First-principles data

DFT-HSE06 gives chiolite-type Na₅Fe₃F₁₄ (P4/mnc) a calculated band gap of 4.8 eV. DFT-r2SCAN predicts that hexagonal Y₃PdIn₂Al₃ (P6̄2m) has a calculated band gap of 0.0 eV. DFT-HSE06 gives tetragonal CuMg₃₀NbO₃₂ (P4/mmm) a calculated band gap of 1.8 eV. DFT-r2SCAN predicts that Sc8OsAg2 (C2/m) has a calculated band gap of 0.0 eV.